Calculated properties

The initial uptake of Mo(CO)6 after the inhibitor trimethylamine (100 Pa; a layer with a one-molecule gap in each cell wherever it stays) on bare Mo(110) versus amorphous Si₃N₄ with surface densities of 4.3 nm⁻² NH₂ and 4.3 nm⁻² NH (precursor at 10 Pa) was studied in transition-state theory on rev-vdW-DF2//r²SCAN+rVV10 (no better than guessing on published processes) (remark: this method missed its lab check on sticking probabilities; first steps on ideal surfaces, not a film's selectivity; one patch of a glass that a learned potential made; the slab has a lower form; this approach missed its lab check on selectivity; uptake on Mo(110) is rough), where its orders of magnitude by which uptake on Mo(110) is faster than on Si₃N₄ at 150 °C equals 13.2, its orders of magnitude by which uptake on Mo(110) is faster than on Si₃N₄ at 250 °C equals 11.5 and its orders of magnitude by which uptake on Mo(110) is faster than on Si₃N₄ at 350 °C equals 10.3.